Calculated properties

[r2SCAN+rVV10] hexafluorobutadiene adsorbed on β-Si3N4(0001) with 6.0 OH and 6.0 NH per nm², coverage 0.67 per nm², intact (remark: the surface is metastable, as it has a lower form): shortest nonbonded distance from adsorbate F to surface H = 2.40 Å, largest change in C-F bond length on adsorption = 0.018 Å